{"formula": "Ti6Bi2P", "case": "(10-10) slab, thickness ≈ 12 Å, indices referred to the ordered cell", "xc": "HSE06", "remark": "doubtful: the average over energy may be far from the value at the Fermi level itself, and can even change the other way", "DOS near EF (about ±0.2 eV) [states/eV per atom]": 0.417}
{"formula": "NbIr3", "sg": "P63/mmc", "case": "(10-10) surface, 9.6 Å film", "xc": "HSE06", "DOS near EF (about ±0.2 eV) [states/eV per atom]": 0.589}
{"formula": "La5P4As", "case": "(001) film, about 11 Å thick ({110} on the underlying cubic axes)", "xc": "vdW-DF3-opt2", "DOS near EF (about ±0.2 eV) [states/eV per atom]": 0.336}
{"formula": "InGaTe", "case": "(11-20) slab, ≈8-Å-thick layer", "xc": "r2SCAN", "DOS near EF (about ±0.2 eV) [states/eV per atom]": 0.226}
{"formula": "SrMgAg", "case": "(100) film, about 9 Å thick (on the ordered crystal's own axes), with Hg for the outermost Ag", "xc": "HSE06", "remark": "doubtful", "DOS near EF (about ±0.2 eV) [states/eV per atom]": 0.694}
{"formula": "LaZn2GaAl", "case": "(100) slab, ~10 Å slab cut parallel to {100} of the tetragonal parent structure, with Sn occupying the outermost Al sites", "xc": "PBEsol", "DOS near EF (about ±0.2 eV) [states/eV per atom]": 0.488}
{"formula": "BaSr2Pd", "sg": "#63", "case": "(001) surface, 5.2 Å slab", "xc": "r2SCAN+SOC", "DOS near EF (about ±0.2 eV) [states/eV per atom]": 0.847}
{"formula": "Fe2CoPtNi2", "sg": "P4mm", "case": "(110) surface, 5.5 Å film", "xc": "r2SCAN", "DOS near EF (about ±0.2 eV) [states/eV per atom]": 0.880, "maximum local spin moment [Bohr magnetons]": 3.210}
{"formula": "Bi2Te3-type In2Te3", "xc": "rev-vdW-DF2", "DOS near EF (about ±0.2 eV) [states/eV per atom]": 0.303}
{"formula": "Hf2MoZn2", "sg": "#65", "xc": "PBEsol", "DOS near EF (about ±0.2 eV) [states/eV per atom]": 0.805, "Hill shear modulus [GPa]": 36.08, "modulus of elasticity (Hill average) [GPa]": 99.20, "Poisson's ratio from the Hill-averaged bulk and shear moduli": 0.375, "aggregate compressional wave velocity VP [km/s]": 4.009, "polycrystalline transverse sound velocity [km/s]": 1.794}
{"formula": "Rb2AgNiF6", "sg": "#225", "case": "(110) surface, 11.9 Å slab", "xc": "optB88-vdW", "DOS near EF (about ±0.2 eV) [states/eV per atom]": 0.135, "near-EF spin polarization [%]": 99.99, "maximum local spin moment [Bohr magnetons]": 0.990}
{"formula": "Sc2Au3Ag", "case": "(110) film, about 12 Å thick, with Li for the outermost Ag", "xc": "PBEsol", "DOS near EF (about ±0.2 eV) [states/eV per atom]": 0.579}
{"formula": "Ca3Zn4", "sg": "Immm", "xc": "r2SCAN", "DOS near EF (about ±0.2 eV) [states/eV per atom]": 0.705}
{"formula": "Ni2SnAs", "sg": "Pmmn", "case": "(001) surface, 6.5 Å film", "xc": "r2SCAN", "remark": "doubtful", "DOS near EF (about ±0.2 eV) [states/eV per atom]": 0.648}
{"formula": "Mn4AlC2As", "sg": "P-6m2", "case": "(11-20) surface, 7.3 Å film", "xc": "LDA", "DOS near EF (about ±0.2 eV) [states/eV per atom]": 0.697, "near-EF spin polarization [%]": -31.97, "maximum local spin moment [Bohr magnetons]": 2.576}
{"formula": "La4AuAg2Ga", "sg": "#166", "xc": "sX-LDA", "DOS near EF (about ±0.2 eV) [states/eV per atom]": 0.965}
{"formula": "GdPt2Si2", "sg": "#129", "xc": "HSE06", "DOS near EF (about ±0.2 eV) [states/eV per atom]": 0.375, "near-EF spin polarization [%]": 2.57, "maximum local spin moment [Bohr magnetons]": 7.130}
{"formula": "YScCu", "sg": "#107", "xc": "OFR2", "DOS near EF (about ±0.2 eV) [states/eV per atom]": 1.218, "average Fermi velocity [10⁵ m/s]": 1.974}
{"formula": "EuRu2As2", "case": "(101) film, about 8 Å thick, with P for the outermost As", "xc": "PBEsol", "DOS near EF (about ±0.2 eV) [states/eV per atom]": 1.286, "near-EF spin polarization [%]": 32.50, "maximum local spin moment [Bohr magnetons]": 6.761}
{"formula": "V4SbSe8", "sg": "#216", "case": "(001) surface, 15.3 Å slab", "xc": "r2SCAN", "DOS near EF (about ±0.2 eV) [states/eV per atom]": 0.384, "near-EF spin polarization [%]": 70.11, "maximum local spin moment [Bohr magnetons]": 2.058}
{"formula": "La3IrPt", "sg": "C2/m", "case": "(110) surface, 8.2 Å film", "xc": "HSE06", "DOS near EF (about ±0.2 eV) [states/eV per atom]": 0.686}
{"formula": "Ti2V2Mn", "sg": "#139", "case": "(110) surface, 8.5 Å slab", "xc": "r2SCAN", "DOS near EF (about ±0.2 eV) [states/eV per atom]": 1.378}
{"formula": "Ag2AlTe3", "sg": "#9", "case": "(010) surface, 13.3 Å slab", "xc": "LDA", "DOS near EF (about ±0.2 eV) [states/eV per atom]": 0.701}
{"formula": "Ca3Mg2Al7", "case": "(100) slab, around 14 Å in thickness, indices relative to the ordered structure's axes, outermost Al exchanged for Sn", "xc": "r2SCAN", "remark": "doubtful: a label or description may not fit the structure that was computed", "DOS near EF (about ±0.2 eV) [states/eV per atom]": 0.390}